DFT results

Ba4 Cl3 I3 O1 [#186]
functional: r²SCAN, of the electrons alone, at long wavelengths
optical birefringence: 0.001
RI: 1.869

F4 Pb1 Sn1 [#13]
functional: r²SCAN, of the electrons alone, at long wavelengths
optical birefringence: 0.055
RI: 1.888

Ag1 Cl3 Sn1 [#161]
functional: r²SCAN, of the electrons alone, at long wavelengths
optical birefringence: 0.096
RI: 2.031

BaI2 [Fm-3m]
functional: r²SCAN, of the electrons alone
optical birefringence: 0.000
RI: 1.897

O8 P2 Rb1 Ta1 [#12]
functional: r²SCAN, of the electrons alone, at long wavelengths
optical birefringence: 0.100
RI: 1.687

KLi3Se2 [C2/m]
functional: r²SCAN, of the electrons alone
optical birefringence: 0.033
RI: 1.943

CaCd2Sb2 [P-3m1]
functional: r²SCAN, of the electrons alone
optical birefringence: 0.151
RI: 3.652

perovskite KZnF3
functional: r²SCAN, of the electrons alone, at long wavelengths
optical birefringence: 0.000
RI: 1.509
lab value: refractive index 1.53 (at 589 nm)

F1 Hg1 I1 [#59]
functional: r²SCAN, of the electrons alone
optical birefringence: 0.712
RI: 2.231

Cl3 Pb1 Rb1 [#161]
functional: r²SCAN, of the electrons alone, at long wavelengths
optical birefringence: 0.039
RI: 1.831

Br2 Cl2 Rb2 Sn1 [#139]
functional: r²SCAN, of the electrons alone, at long wavelengths
optical birefringence: 0.232
RI: 1.960

As3 Pd1 Rb1 Th2 [#187]
functional: r²SCAN, of the electrons alone, at long wavelengths
optical birefringence: 1.201
RI: 3.524

Cu1 Lu1 Te2 [#156]
functional: r²SCAN, of the electrons alone, at long wavelengths
optical birefringence: 0.097
RI: 3.260

As1 Na1 Sr1 [#189]
functional: r²SCAN, of the electrons alone, at long wavelengths
optical birefringence: 0.008
RI: 2.698

As1 I1 Te1 [#160]
functional: HSE06+D3, of the electrons alone, at long wavelengths
optical birefringence: 1.092
RI: 3.830

Mo2O6·H2O [#146]
functional: r²SCAN, of the electrons alone, at long wavelengths
optical birefringence: 0.286
RI: 2.037